Simulation summary

[hybrid DFT (HSE06)] rutile tin(IV) oxide [P4_2/mnm, tetragonal], Au on the Sn site, charge 0, spin 1/2, about C2h symmetry, nucleus: Sn with 6 O at 2.02 to 2.07 Å, 3.75 Å from the atom with the most spin, mean of 2 alike (remark: the isotropic part lacks core polarization): smallest-magnitude principal value of the ¹¹⁹Sn hyperfine tensor = 3.89 MHz, principal ¹¹⁹Sn hyperfine coupling constant of intermediate magnitude = 20.3 MHz, largest-magnitude ¹¹⁹Sn A-tensor principal component = 21.5 MHz